Simulation summary

With r²SCAN (VASP), we obtain for Fe solute atom at an In lattice site, coherent TB on (111), in indium monophosphide (InP) in F-43m (a rotation twin, charge 0) a magnetic moment of the iron atom on the lattice site closest to the fault of 3.60 μB and a magnetic moment of the iron atom at a site remote from the fault plane of 3.60 μB.
Calculations on vacancy-mediated Fe diffusion in tungsten monocarbide (WC) in P-6m2 (on W's site, paired with a vacancy of W) with PBEsol on r²SCAN geometries yield a magnetic moment of Fe in the lowest-energy state of 0 μB.